Computed values

With HSE06 on r2SCAN geometries, we obtain for a Ga atom (with a share of the trapped electrons; neighbours O at 1.96, 2.05, 2.05 and 2.16 Å; nearest metal Ga at 2.88 Å; 1.78 Å from the defect) at an O vacancy (charge 0; the missing O was bonded to 1 In and 2 Ga; nearest metals Ga at 1.8 Å, In at 1.8 Å, Ga at 2.6 Å, Ga at 3.3 Å and Ga at 3.3 Å) in amorphous In-Ga-Zn-O (In:Ga:Zn = 1:4:1) (remark: such values missed their lab check; a learned potential made the glass) a ⁷¹Ga quadrupolar coupling constant C_Q of -6.3 MHz and an EFG asymmetry parameter η of 0.83.
Calculations on a Ga atom (bonded to 4 O; 3.69 Å from the defect) at an O vacancy holding one H (charge -1; as H on metal; the missing O was bonded to 2 In and 2 Ga; nearest metals Ga at 1.6 Å, Ga at 1.7 Å, In at 2.5 Å, In at 2.9 Å and In at 3.5 Å) in amorphous In-Ga-Zn oxide (In:Ga:Zn = 3:2:1) with DFT (r2SCAN) (remark: such values missed their lab check; a learned potential made the glass; metals trap two of the electrons, and in HSE06 such forms are almost never as stable as charge +1; includes a lasting rearrangement of the glass) yield a ⁷¹Ga quadrupolar coupling constant C_Q of 19.1 MHz and an EFG asymmetry parameter η of 0.39.
With HSE06 on r2SCAN geometries, we obtain for a Ga atom (bonded to 5 O; to 4 O without the defect; 2.29 Å from the defect) at interstitial H (charge +1; as a hydroxyl; nearest metals Ga at 2.3 Å, Ga at 2.6 Å, In at 2.7 Å, Zn at 3.2 Å and In at 3.2 Å) in amorphous In-Ga-Zn oxide (In:Ga:Zn = 4:1:1) (remark: such values missed their lab check; a learned potential made the glass) a ⁷¹Ga quadrupolar coupling constant C_Q of 18.2 MHz.
With HSE06 on r2SCAN geometries, we obtain for a Ga atom (bonded to 6 O at 1.94 to 2.08 Å) in amorphous In-Ga oxide (In:Ga = 1:2) (defect-free, quenched sample 3) (remark: such values missed their lab check; a learned potential made the glass) a ⁷¹Ga quadrupolar coupling constant C_Q of 9.1 MHz.
Calculations on a Ga atom (bonded to 4 O at 1.82 to 1.87 Å) in amorphous In-Ga-Zn-O (In:Ga:Zn = 2:3:1) (undefected host, quenched structure no. 8) with DFT (r2SCAN) (remark: such values missed their lab check; a learned potential made the glass) yield a ⁷¹Ga quadrupolar coupling constant C_Q of 16.9 MHz and an EFG asymmetry parameter η of 0.71.
Calculations on a Ga atom (with a share of the trapped electrons; neighbours O at 1.91, 1.96 and 1.99 Å; nearest metal Zn at 2.46 Å; 1.59 Å from the defect) at an O vacancy (charge 0; the missing O was bonded to 2 Ga and 1 Zn; nearest metals Ga at 1.6 Å, Zn at 1.8 Å, Ga at 2.3 Å, Ga at 2.5 Å and Zn at 3.4 Å) in amorphous Ga-Zn mixed oxide with a molar Ga-to-Zn ratio of 2:1 with LAK on r2SCAN geometries (remark: such values missed their lab check; a learned potential made the glass) yield a ⁷¹Ga quadrupolar coupling constant C_Q of -21.8 MHz and an EFG asymmetry parameter η of 0.50.
With DFT (r2SCAN), we obtain for a Ga atom (bonded to 4 O; to 5 O without the defect; 3.43 Å from the defect) at an O vacancy (charge +2; the missing O was bonded to 1 In and 2 Ga; nearest metals Ga at 2.4 Å, Ga at 2.6 Å, In at 2.6 Å, In at 3.0 Å and Ga at 3.1 Å) in amorphous In-Ga mixed oxide with a molar In-to-Ga ratio of 1:5 (remark: such values missed their lab check; a learned potential made the glass; includes a lasting rearrangement of the glass) a ⁷¹Ga quadrupolar coupling constant C_Q of -9.2 MHz and an EFG asymmetry parameter η of 0.20.
With DFT (r2SCAN), we obtain for a Ga atom (bonded to 4 O; 3.45 Å from the defect) at an O vacancy (charge 0; the missing O was bonded to 2 Ga and 1 Zn; nearest metals Ga at 1.3 Å, Ga at 1.5 Å, Zn at 2.6 Å, Zn at 3.1 Å and Zn at 3.1 Å) in amorphous Ga-Zn mixed oxide with a molar Ga-to-Zn ratio of 1:5 (remark: such values missed their lab check; a learned potential made the glass; the sign means little, as η is near 1) a ⁷¹Ga quadrupolar coupling constant C_Q of -14.0 MHz and an EFG asymmetry parameter η of 0.95.
Calculations on a Ga atom (neighbours O at 1.82, 1.84 and 1.86 Å; H at 1.60 Å; nearest metal Zn at 2.99 Å; 1.6 Å from the defect) at an O vacancy with one H 2.2 Å away (charge -1; as H on metal; the missing O was bonded to 3 Ga; the metals nearest to the vacant site are Ga at 1.6 Å, Ga at 1.6 Å, Ga at 2.5 Å, Ga at 3.2 Å and Ga at 3.3 Å) in amorphous In-Ga-Zn-O (In:Ga:Zn = 1:3:2) with DFT (r2SCAN) (remark: such values missed their lab check; a learned potential made the glass; metals trap two of the electrons, and in HSE06 such forms are almost never as stable as charge +1; the sign means little, as η is near 1) yield a ⁷¹Ga quadrupolar coupling constant C_Q of 8.8 MHz and an EFG asymmetry parameter η of 0.95.
With HSE06 on r2SCAN geometries, we obtain for a Ga atom (bonded to 4 O; 3.49 Å from the defect) at an O vacancy holding two H (charge 0; as two H on metals; the missing O was bonded to 3 Ga; nearest metals Ga at 1.6 Å, Ga at 2.0 Å, Ga at 2.1 Å, Ga at 3.0 Å and Ga at 3.6 Å) in Ga₂O₃ with an amorphous structure (remark: such values missed their lab check; a learned potential made the glass) a ⁷¹Ga quadrupolar coupling constant C_Q of 9.7 MHz.
With DFT (r2SCAN), we obtain for a Ga atom (bonded to 4 O; 3.80 Å from the defect) at an O vacancy with one H 3.9 Å away (charge -1; as H on metal; the missing O was bonded to 3 Ga; the metals nearest to the vacant site are Ga at 1.3 Å, Ga at 1.5 Å, Zn at 1.8 Å, Zn at 3.2 Å and Zn at 3.3 Å) in amorphous Ga-Zn mixed oxide with a molar Ga-to-Zn ratio of 1:1 (remark: such values missed their lab check; a learned potential made the glass; metals trap two of the electrons) a ⁷¹Ga quadrupolar coupling constant C_Q of 18.4 MHz and an EFG asymmetry parameter η of 0.45.
With DFT (r2SCAN), we obtain for a Ga atom (bonded to 4 O; 3.04 Å from the defect) (the higher in coupling of 2 such) at an O vacancy holding two H (charge 0; as two H on metals; the missing O was bonded to 3 Ga; nearest metals Ga at 1.8 Å, Ga at 2.1 Å, Ga at 2.2 Å, Ga at 3.1 Å and Zn at 3.4 Å) in amorphous Ga-Zn oxide (Ga:Zn = 5:1) (remark: such values missed their lab check; a learned potential made the glass; the sign means little, as η is near 1) a ⁷¹Ga quadrupolar coupling constant C_Q of 17.1 MHz and an EFG asymmetry parameter η of 0.94.
With DFT (r2SCAN), we obtain for a Ga atom (with a share of the trapped electrons; neighbours O at 1.85, 1.92 and 1.97 Å; nearest metal Zn at 2.44 Å; 1.44 Å from the defect) at an O vacancy with one H 2.4 Å away (charge -1; as H on metal; the missing O was bonded to 3 Ga; the metals nearest to the vacant site are Ga at 1.4 Å, Zn at 2.0 Å, Ga at 2.3 Å, Zn at 3.0 Å and Ga at 3.2 Å) in amorphous In-Ga-Zn-O (In:Ga:Zn = 1:2:1) (remark: such values missed their lab check; a learned potential made the glass; metals trap two of the electrons, and in HSE06 such forms are almost never as stable as charge +1) a ⁷¹Ga quadrupolar coupling constant C_Q of -29.8 MHz and an EFG asymmetry parameter η of 0.31.
Calculations on a Ga atom (neighbours O at 1.85, 1.87, 1.91, 1.97 and 2.10 Å; nearest metal Zn at 2.71 Å; 2.73 Å from the defect) at interstitial H (charge +1; as a hydroxyl; nearest metals Zn at 2.4 Å, Ga at 2.7 Å, Zn at 2.8 Å, Ga at 2.8 Å and Zn at 2.9 Å) in InGaZnO₄ (amorphous, low density, 5.53 g/cm³) with DFT (r2SCAN) (remark: such values missed their lab check; a learned potential made the glass; the sign means little, as η is near 1) yield a ⁷¹Ga quadrupolar coupling constant C_Q of -14.3 MHz and an EFG asymmetry parameter η of 0.95.
Calculations on a Ga atom (bonded to 5 O at 1.90 to 2.00 Å) in amorphous In-Ga mixed oxide with a molar In-to-Ga ratio of 2:1 (undefected host, quenched structure no. 7) with HSE06 on r2SCAN geometries (remark: such values missed their lab check; a learned potential made the glass) yield a ⁷¹Ga quadrupolar coupling constant C_Q of 10.6 MHz.
With HSE06 on r2SCAN geometries, we obtain for a Ga atom (bonded to 4 O; 2.84 Å from the defect) at interstitial H (charge +1; as a hydroxyl; nearest metals Ga at 2.3 Å, Ga at 2.4 Å, Ga at 2.7 Å, Ga at 2.8 Å and In at 2.9 Å) in amorphous In-Ga mixed oxide with a molar In-to-Ga ratio of 1:1 (remark: such values missed their lab check; a learned potential made the glass) a ⁷¹Ga quadrupolar coupling constant C_Q of 22.1 MHz.
With HSE06 on r2SCAN geometries, we obtain for a Ga atom (bonded to 4 O at 1.81 to 1.93 Å) in amorphous In-Ga oxide (In:Ga = 3:1) (defect-free, quenched sample 5) (remark: such values missed their lab check; a learned potential made the glass; the sign means little, as η is near 1) a ⁷¹Ga quadrupolar coupling constant C_Q of 18.3 MHz.
Calculations on a Ga atom (bonded to 4 O; 2.87 Å from the defect) at an O vacancy with one H 2.9 Å away (charge -1; as H on metal; the missing O was bonded to 2 In, 1 Ga and 1 Zn; the metals nearest to the vacant site are Ga at 1.6 Å, In at 1.9 Å, Zn at 2.3 Å, In at 2.3 Å and Zn at 3.0 Å) in amorphous In-Ga-Zn-O (In:Ga:Zn = 2:1:1) with HSE06 on r2SCAN geometries (remark: such values missed their lab check; a learned potential made the glass; it may ionize in a larger cell; metals trap two of the electrons, and in HSE06 such forms are almost never as stable as charge +1; the sign means little, as η is near 1) yield a ⁷¹Ga quadrupolar coupling constant C_Q of -16.3 MHz.
With DFT (r2SCAN), we obtain for a Ga atom (bonded to 4 O; 3.91 Å from the defect) at interstitial H (charge -1; as a hydroxyl; nearest metals Ga at 2.4 Å, Ga at 2.4 Å, In at 3.0 Å, In at 3.0 Å and Zn at 3.3 Å) in amorphous In-Ga-Zn-O (In:Ga:Zn = 3:1:1) (remark: such values missed their lab check; a learned potential made the glass; metals trap two of the electrons, and in HSE06 such forms are almost never as stable as charge +1; includes a lasting rearrangement of the glass; the sign means little, as η is near 1) a ⁷¹Ga quadrupolar coupling constant C_Q of 12.3 MHz and an EFG asymmetry parameter η of 0.99.